Calculated properties

Q: What does r2SCAN+D3(BJ) give for trigonal SnHf₂SSe₅ in P3m1?
A: The CBM effective mass is 0.44 m_e.

Q: What does PBEsol give for trigonal NbTi₅CN₅ in P3m1?
A: The cell volume per atom is 10 A^3/atom.